1. cubic yttrium oxide (Ia-3), Si on the Y site adjacent to an Y monovacancy (Si(Y)–V(Y)), charge -1, spin 1/2, on the Y site with 6 O at a mean 2.28 Å and the Y site with 6 O at a mean 2.28 Å, about C1 symmetry, nucleus: Si with 4 O at 1.65 to 1.69 Å, part of the defect, 3.04 Å from the atom with the most spin: DD-PBE0 on HSE06 geometries (remark: this charge is never the stable one; the isotropic part lacks core polarization) isotropic hyperfine constant a(²⁹Si) 2.38 MHz, A_dip(²⁹Si) (A∥ = A_iso + 2A_dip) -0.45 MHz